Crystal; Space group; System; Method; Remark; Result
Ba17GaCr12S36; P1, #1; (1 -2 0) face; r2SCAN; may be polar; surface energy 0.6 J/m²
Cd2TeSe; R3m; element: Cd; r2SCAN, with a core hole; -; "mean Cd 3d5/2 BE (with core hole) 404.69 eV; maximum Cd 3d5/2 BE difference between sites 0.24 eV"
Cu2VO3(AsO4); Cm; -; r2SCAN+U; -; "modulus of rigidity (G) 42 GPa; Young's modulus (Y) 110 GPa"
ErSi; Pnma, #62; -; r2SCAN; -; ΔE_f -0.9 eV atom⁻¹
CaNiAs2; Cmcm, #63; -; r2SCAN; -; net magnetic moment μ 0.0 μB/atom
Pb7CdGa16Te16Se16; C2, #5; -; PBEsol; -; ΔE_f -0.4 eV atom⁻¹
NdRhIn2; Cmcm; -; r2SCAN+rVV10; -; ΔE_f -0.7 eV atom⁻¹
Mg2HgSe3; Cc, #9; Sn(Hg) center; r2SCAN, against HSE06's band edges; -; "donor depth below E_c 0.70 eV; deepest defect level measured from the nearest band edge 0.94 eV"